Simulation summary

formula & case & method & remark & binding energy of the Au 4f7/2 photoemission line (zero at the Fermi level, calibrated using one measured line) [eV] & Au 4f7/2 BE shift from the substrate signal [eV] \\
\hline
bare Au(111) & surface Au atom (bonded to 9 Au; level with the surface's top heavy atom; one of 16 alike) & PBEsol ΔSCF on r2SCAN+rVV10 geometries & the real surface's full reconstruction is left out & 83.51 & -0.43 \\